Calculated properties

crystal; system; functional; remark; result
wurtzite-structure ZnO containing 4.17 at.% lithium and 4.17 at.% gallium relative to total cations; zero stress, single Zn44Li2Ga2O48 SQS, homogeneous polarization switching via the nonpolar h-BN-like phase; DFT (r2SCAN); not checked against measurements; "switching barrier 107.6 meV per formula unit; energy of the reversed state relative to the start, with the dopants left in place -0.4 meV per formula unit; spontaneous polarization (half the charge switched along c) 85.0 μC/cm²"
wurtzite AlN with 33.3% Sc on the cation sublattice; (0001)-oriented film at +1% biaxial strain, single Al32Sc16N48 special quasirandom structure, lowest unconstrained polarization-switching path found for 48 formula units; DFT (PBEsol); not checked against measurements; switching barrier 52.2 meV per formula unit
polar orthorhombic (Pca21) Hf0.5Zr0.5O2 with Sc on 6.25% of the cation sites and compensating vacancies on 1.56% of the O sites; (111) film at -1% biaxial strain, one quasi-random Hf15Zr15Sc2O63 cell, lowest unconstrained path found for polarization reversal in 32 formula units; DFT (LDA); not checked against measurements; switching barrier 33.6 meV per formula unit
polar o-ZrO2 with 6.25% of the cations replaced by Gd and 1.56% of the O sites left vacant as compensation; (111)-oriented film at -1% biaxial strain, single Zr30Gd2O63 special quasirandom structure, lowest unconstrained polarization-switching path found for 32 formula units; DFT (r2SCAN); not checked against measurements; switching barrier 17.2 meV per formula unit
wurtzite-type GaN; +2% biaxially strained (0001) film, concerted polarization flip through the flat-layered hexagonal structure; RPA@r²SCAN on r²SCAN+rVV10 geometries; not checked against measurements; switching barrier 494.3 meV per formula unit
wurtzite AlN with 33.3% Gd on the cation sublattice; (0001)-oriented film at +2% biaxial strain, single Al32Gd16N48 special quasirandom structure, lowest unconstrained polarization-switching path found for 48 formula units; DFT (LDA); not checked against measurements; switching barrier 36.7 meV per formula unit
polar o-ZrO2 with 3.12% of the cations replaced by Mn and 1.56% of the O sites left vacant as compensation; zero pressure, single Zr31MnO63 SQS realization, uniform (no nucleation or domain walls) switching via Pbcm with through-plane O displacement past the cations; DFT (r2SCAN); not checked against measurements; "switching barrier 137.3 meV per formula unit; energy of the reversed state relative to the start, with the dopants left in place 0.0 meV per formula unit; spontaneous polarization (half the charge switched along c) 66.6 μC/cm²"
Pca2₁ Hf0.5Zr0.5O2 with Ca on 6.25% and W on 6.25% of the cation sites; zero pressure, single Hf14Zr14Ca2W2O64 SQS realization, uniform (no nucleation or domain walls) switching via Pbcm with through-plane O displacement past the cations; DFT (r2SCAN); not checked against measurements; "switching barrier 146.9 meV per formula unit; energy of the reversed state relative to the start, with the dopants left in place 1.6 meV per formula unit; spontaneous polarization (half the charge switched along c) 69.3 μC/cm²"
wurtzite Al0.67Sc0.33N alloyed with Ca at 8.33% of the metal sites and O at 8.33% of the non-metal sites; unstressed, one Al28Sc16Ca4N44O4 SQS, +P to −P along the lowest unconstrained path located, 48 f.u. switched; DFT (LDA); not checked against measurements; switching barrier 48.8 meV per formula unit
Ga/F co-substituted polar orthorhombic Hf0.5Zr0.5O2, Ga at 3.12% of the cation sublattice and F at 1.56% of the anion sublattice; unstressed, a single quasi-random Zr16Hf15GaO63F supercell, uniform P reversal in which polar and spacer layers trade places; DFT (PBEsol); "not checked against measurements; another path to the same state is lower"; switching barrier 92.6 meV per formula unit
Pca2₁ HfO2 with In on 12.5% and Ta on 12.5% of the cation sites; zero pressure, single Hf24In4Ta4O64 SQS realization, uniform (no nucleation or domain walls) switching via Pbcm with through-plane O displacement past the cations; DFT (LDA); not checked against measurements; "switching barrier 152.7 meV per formula unit; energy of the reversed state relative to the start, with the dopants left in place 1.8 meV per formula unit; spontaneous polarization (half the charge switched along c) 68.1 μC/cm²"
wurtzite-type ZnO; +1% biaxially strained (0001) film, concerted polarization flip through the flat-layered hexagonal structure; r²SCAN+rVV10; not checked against measurements; switching barrier 197.8 meV per formula unit